Tl3TbAs2O6 (P-3m1) by r2SCAN (remark: 4f levels left out) → energy above the convex hull 17 meV per atom, mass density 7.60 g/cc, DFT+SOC formation energy -1.664 eV/atom